DFT results

When an ultrathin sheet of AsP in P3m1 (4L) is calculated with v2-sregTM (remark: doubtful: the smearing may have much effect on the result), the ionization potential (IP) is 5.49 eV. We ran WC on Ga_As⁰ (site 3 of 3) in Ga₆PAs₅ in P4̄m2 (simulation box of 24 atoms) and found that its calculated HOMO-LUMO energy gap ΔEHL is 0.000 eV. When Mg₂HfZn₃ (101) in P4/mmm (12.0 Å thin film) is calculated with PBEsol, the density of states N(E) averaged over approximately EF ± 0.2 eV is 0.505 states/eV per atom. We ran DD-PBE0 on B_Al in GaAlSb₂ in I4̄2d (on 1 of 10 sublattice sites) and found that its calculated width of the largest electronic gap close to EF is 1.044 eV and its calculated HOMO-LUMO energy gap ΔEHL is 1.044 eV. We ran PET-OMAD-S (machine-learned potential) on InAlTe2 in R3m and found that its V/N is 27.3 Å^3/atom. We ran HSE06 on V₄MnAl (110) in P4/mmm (4.2 Å thin film) and found that its density of states N(E) averaged over approximately EF ± 0.2 eV is 0.924 states/eV per atom. When W2Mo2S3Te5 in P3m1 is calculated with r2SCAN+rVV10, the formation energy is -0.43 eV per atom. We ran r2SCAN on Na5Li3 in Im-3m and found that its density of states N(E) averaged over approximately EF ± 0.4 eV is 0.470 states/eV per atom. When SnGeSi₄N₈ in Pm is calculated with TPSS, the hole conductivity effective mass (directional harmonic mean) is 1.197 mₑ. When MnFeCoPd in P4mm is calculated with GAM, the total magnetic moment per atom is 2.11 μB/atom. We ran r2SCAN on a (101̄0) slab of Sr₂CaAg₆ (t_film ≈ 7 Å, surface ∥ parent {11-20}_hex, Au replacing the outermost Ag) (remark: doubtful: the k-mesh, or the interpolation on it, may be too coarse) and found that its work function φ is 3.35 eV. When alpha-cristobalite GeO₂ (100) in P4₁2₁2 (10.0 Å thin film) is calculated with PBEsol, the electron affinity is 5.06 eV. We ran MACE-MPA-0 (machine-learned potential) on HfIrRhSn in I4̄m2 and found that its incompressibility is 198 GPa. We ran HSE06 on CdSe in Pmmn and found that its calculated Eg is 1.55 eV. Measurements on CdSe (phase not stated) find a band gap of 1.74 eV (bulk material). We ran PBEsol on Ag_Ru in Ru₂Al₃ in I4/mmm (on 1 of 10 sublattice sites) and found that its density of states N(E) averaged over approximately EF ± 0.4 eV is 0.262 states/eV per atom. When the (110) surface of Sc4TiIr5 in P4/mmm (4.4 Å film) is calculated with r2SCAN+SOC (remark: doubtful), the density of states N(E) averaged over approximately EF ± 0.2 eV is 0.571 states/eV per atom.